## ordered Hf0.5Zr0.5O2 [No. 65], rhodium atom occupying a hafnium lattice site (Rh_{Hf})
DD-RSH-CAM results
remark: less sure for a partly filled d or f shell; an unsure finite-size correction
(3−/5−) defect level above the top of the valence band: 6.10 eV
(3−/5−) defect level below the bottom of the conduction band: 0.42 eV

## interstitial Te inside the layer in free-standing monolayer 2H-WTe2
r²SCAN+rVV10 + spin-orbit coupling results
remark: the same atoms are lower as another defect; such values missed their lab check
(+/0) defect level above the top of the valence band: 0.08 eV
(0/−) defect level below the bottom of the conduction band: -0.02 eV

## sapphire (Al2O3), technetium atom occupying an aluminum lattice site (Tc_{Al}), total magnetization (μB): 1 for q = -1, 0 for q = -2
DD-r²SCAN results
(−/2−) defect level above the top of the valence band: 8.05 eV
(−/2−) defect level below the bottom of the conduction band: 2.10 eV

## substitutional CO on the S site in freestanding single-layer 1T-HfS2
r²SCAN+rVV10 + spin-orbit coupling results
remark: the same atoms are lower as another defect; such values missed their lab check
(0/−) defect level above the top of the valence band: 1.15 eV
(0/−) defect level below the bottom of the conduction band: 0.42 eV
(0/-1) charge transition level relative to the vacuum level: -5.49 eV
(2+/0) defect level above the top of the valence band: 0.63 eV
(2+/0) defect level below the bottom of the conduction band: 0.93 eV
(+2/0) charge transition level relative to the vacuum level: -6.01 eV

## rhombohedral Sb2Te3, calcium atom occupying an antimony lattice site (Ca_{Sb})
HSE06 + a hydrogenic model with r²SCAN's band mass results
remark: an unsure finite-size correction; spin-orbit coupling matters here, and is left out; this method missed its lab check
(0/−) defect level above the top of the valence band: 0.00 eV
(0/−) defect level below the bottom of the conduction band: 0.47 eV

## Fe on Hf's site in free-standing monolayer 1T-HfSe2
dielectric-dependent range-separated hybrid r²SCAN results
remark: such values missed their lab check
(−/2−) defect level above the top of the valence band: 1.62 eV
(−/2−) defect level below the bottom of the conduction band: 0.43 eV
(-1/-2) charge transition level relative to the vacuum level: -4.87 eV

## monoclinic As2Se3 [No. 14], calcium atom occupying an arsenic lattice site (Ca_{As}), 4e position, CN = 3 (Se), average neighbour distance 2.42 Å
HSE06 results
remark: not checked against measurements
(+/−) defect level above the top of the valence band: 0.91 eV
(+/−) defect level below the bottom of the conduction band: 1.13 eV

## zincblende InP [No. 216], rhodium atom occupying an indium lattice site (Rh_{In}), total magnetization (μB): 1 for q = +1, 2 for q = 0
r2SCAN results
remark: the spin is unsure; this method missed its lab check
(+/0) defect level above the top of the valence band: 0.42 eV
(+/0) defect level below the bottom of the conduction band: 0.61 eV

## h-BN [P63/mmc], Be on B's site, net spin 1 μB at charge 0 and 0 μB at charge -1
HSE06 results
(0/−) defect level above the top of the valence band: 0.68 eV
(0/−) defect level below the bottom of the conduction band: 4.86 eV
lab value: BN (cubic (zincblende), F-43m): defect level above the valence band = 0.23 eV (single crystal, for Be, acceptor, activation energy from electrical properties)

## cubic Sc2O3 [Ia-3], interstitial Pt
HSE06 results
remark: a lower state may be missing; the guest may have taken a host atom's site; spin-orbit coupling matters here, and is left out; less sure for a partly filled d or f shell; the host's gap may be too narrow; this method missed its lab check
(0/2−) defect level above the top of the valence band: 4.58 eV
(0/2−) defect level below the bottom of the conduction band: 1.13 eV

## ordered Mg0.5Zn0.5O [No. 26], tantalum atom occupying a magnesium lattice site (Ta_{Mg}), ordered alloy
HSE06 results
remark: spin-orbit coupling matters here, and is left out; less sure for a partly filled d or f shell; the host's gap may be too narrow
(3+/2+) defect level above the top of the valence band: 3.13 eV
(3+/2+) defect level below the bottom of the conduction band: 0.74 eV

## wurtzite GaN [P63mc], Li on Ga's site next to O on N's site, net spin 1 μB at charge 0 and 0 μB at charge -1
DD-r²SCAN results
(0/−) defect level above the top of the valence band: 1.01 eV
(0/−) defect level below the bottom of the conduction band: 2.68 eV

## Al4Sb3As [P-43m], Sn on Sb's site, an ordered alloy
DD-RSH-CAM results
remark: spin-orbit coupling matters here, and is left out; not converged with the cell's size; this method missed its lab check
(0/−) defect level above the top of the valence band: 0.42 eV
(0/−) defect level below the bottom of the conduction band: 1.05 eV

## m-ZrO2, scandium atom occupying a zirconium lattice site (Sc_{Zr}), spin magnetic moments of 2 and 1 μB in charge states +1 and 0, respectively, metastable in charge state 0
DD-r²SCAN results
remark: the same atoms are lower as another defect; the host itself traps this carrier about as well
(+/0) defect level above the top of the valence band: 0.85 eV
(+/0) defect level below the bottom of the conduction band: 5.16 eV

## zircon-type ZrSiO4, aluminum–fluorine defect pair (Al_{Si}–F_{O}), most stable geometry for each charge state
r2SCAN results
remark: one charge would lose its carrier to a band; not checked against measurements
(0/−) defect level above the top of the valence band: 5.28 eV
d(E_T − E_V)/dp, 0/-1 level: 30 meV/GPa
pressure derivative of the (0/-1) level depth below the conduction-band minimum: -2 meV/GPa

## wurtzite BeO [No. 186], tungsten atom occupying a beryllium lattice site (W_{Be})
HSE06 results
remark: spin-orbit coupling matters here, and is left out; less sure for a partly filled d or f shell; the host's gap may be too narrow
(+/0) defect level above the top of the valence band: 5.66 eV
(+/0) defect level below the bottom of the conduction band: 3.91 eV
(0/−) defect level above the top of the valence band: 7.11 eV
(0/−) defect level below the bottom of the conduction band: 2.45 eV
(−/2−) defect level above the top of the valence band: 7.73 eV
(−/2−) defect level below the bottom of the conduction band: 1.84 eV